Ge3SbSe6 (P2_1/m)
functional: r2SCAN+rVV10
volume per atom: 25 Å3/atom

Ti6GeTe2 (P-62m)
functional: r2SCAN
volume per atom: 18 Å3/atom

PtRhWV (Pmmm)
functional: r2SCAN
volume per atom: 14 Å3/atom

Sn2Ni2Th (P4/nmm)
functional: r2SCAN
volume per atom: 20 Å3/atom

Zr5Zn (C2/m)
functional: r2SCAN
volume per atom: 21 Å3/atom

ordered Hf0.5Ti0.5Zn (P4/mmm)
functional: r2SCAN
volume per atom: 17 Å3/atom

Na3CoCr3S8 (R-3m)
functional: r2SCAN
volume per atom: 18 Å3/atom

GaVNbC (P-3m1)
functional: r2SCAN
volume per atom: 13 Å3/atom

Sc4Zr2N3S3 (C2/c)
functional: r2SCAN
volume per atom: 15 Å3/atom

RuPd2Te6 (Pnnm)
functional: r2SCAN+rVV10
volume per atom: 24 Å3/atom

InSr2 (Cmcm)
functional: r2SCAN
volume per atom: 40 Å3/atom

VTi3C2As2 (P3m1)
functional: r2SCAN
volume per atom: 13 Å3/atom

Al4Ni15Ti (P4/mmm)
functional: r2SCAN
volume per atom: 11 Å3/atom

KTlCa2F8 (Pmmm)
functional: r2SCAN
volume per atom: 14 Å3/atom

Ba5Sb9 (Fdd2)
functional: r2SCAN+rVV10
volume per atom: 38 Å3/atom

Nb2SnMg2O8 (C2/c)
functional: r2SCAN
volume per atom: 12 Å3/atom

FrInTe (Cmcm)
functional: r2SCAN+rVV10
volume per atom: 43 Å3/atom

CdKICl2 (Cmcm)
functional: r2SCAN+rVV10
volume per atom: 31 Å3/atom

C14H15NO7 (P21)
functional: r2SCAN+rVV10
volume per atom: 8 Å3/atom

Cu3PtBa2Sb4 (P-4m2)
functional: r2SCAN
volume per atom: 24 Å3/atom

ZnBaSbH (P4/nmm)
functional: r2SCAN
volume per atom: 24 Å3/atom

Co5Hf6 (Immm)
functional: r2SCAN
volume per atom: 17 Å3/atom

ReBaN3 (C2/c)
functional: r2SCAN
volume per atom: 19 Å3/atom

Sn4Mg3 (R-3m)
functional: r2SCAN
volume per atom: 25 Å3/atom